Calculated properties

We ran LAK on Ba$_{2}$CuAgO$_{8}$ (P1, #1) (remark: doubtful: it includes the strain energy of another functional's geometry) and found that its E$_{mix}$ (ref. BaCuO$_{4}$ and BaAgO$_{4}$, both P-1) is 4.483 meV per atom.